DFT results

- C2/m ZnV2O6(10-1) on F-43m BN(110): r2SCAN+rVV10 work of interfacial separation 1.09 J/m2, smallest cross-interface atomic separation 1.47 Å, interface dipole barrier -0.59 eV
- ML h-BN in contact with Ru(10-11): r2SCAN+rVV10 with HSE06 band edges n-type barrier height 2.332 eV, p-type barrier height 3.289 eV
- B-terminated AlB2(10−14) covered by Mg(0001): r2SCAN+rVV10 interlayer distance at the interface 1.45 Å
- C2/m TaTe2(20-1) on Pm-3m HfIr3(111): r2SCAN+rVV10 work of interfacial separation 1.73 J/m2, smallest cross-interface atomic separation 2.63 Å, work function difference (TaTe2 minus HfIr3) 0.05 eV